Task: estimate the HISS result for the (001) facet of Zr4In2N (I4_1/amd) (13.8 Å thick).
Answer: calculated band gap 0.00 eV

Task: estimate the DFT-r2SCAN result for a neutral missing aluminum atom (VAl) (5-fold site) in Sr3Al11 (Immm) (Al-rich limit, 42-atom supercell).
Answer: formation energy 0.85 eV